Computed values

At the vdW-DF2 level, a sheet of MgGe2I6 [C2/m] (2 layers) shows an E_vac − E_CBM of 3.42 eV. At the DFT (r2SCAN) level, Fe on the Sn site (Fe_Sn) in stannite copper cadmium tin selenide (1-in-4 replacement) shows a total spin moment ms of the cell of 4 μB and a maximum spin magnetic moment on a single atom of 3.589 μB. At the GAM level, the (010) surface of Sr4SbBr5 [C2/m] (t_film = 9.2 Å) shows an E_vac − E_CBM of 2.89 eV. According to MACE-MPA-0 (machine-learned potential), the (010) surface of PbCd2Se3 [C2/c] (t_film = 12.3 Å) has a specific surface energy of 0.18 J m⁻². At the hybrid DFT (HSE06) level, Zn on the Ag site (Zn_Ag) in CaAu10Ag2 [P-1] (1-in-4 replacement) shows a substitution energy E_sub of -0.67 eV. According to BEEF-vdW, the (10-10) surface of PtNi3 [R-3m] (t_film = 5.3 Å) has a density of states N(E) averaged over approximately EF ± 0.2 eV of 1.647 states/eV per atom, a spin polarization P close to the Fermi level of -73.60 % and a maximum spin magnetic moment on a single atom of 0.855 μB. According to DFT (PBEsol), Zn substituting for Ga in Ti4GaGeN2 [P-6m2] (1 in 4) has a density of states N(E) averaged over approximately EF ± 0.4 eV of 0.475 states/eV per atom. According to SevenNet-0 (machine-learned potential), Ta on the Pt site (Ta_Pt) in fluorite-type PtSn2 (1-in-8 replacement) has a substitution energy E_sub of 1.65 eV. According to hybrid DFT (HSE06), Sc on the Hf site (Sc_Hf) in SrHfPt [P4/nmm] (1-in-8 replacement) has a substitution energy E_sub of -0.25 eV. At the hybrid DFT (HSE06) level, a neutral In-on-As antisite (next to 3 Ga and 1 In) in InGa3N2As2 [Pm] (32-atom cell) shows a density of states N(E) averaged over approximately EF ± 0.4 eV of 0.147 states/eV per atom. At the DFT (r2SCAN) level, LaNi4Zn2 [I4/mmm] shows a lattice parameter a of 6.253 Å and a c-axis lattice parameter of 5.065 Å. According to hybrid DFT (HSE06), the (010) surface of V4Rh [C2/m] (t_film = 8.3 Å) (remark: doubtful: it includes the strain energy of another functional's geometry) has a specific surface energy of 2.90 J m⁻².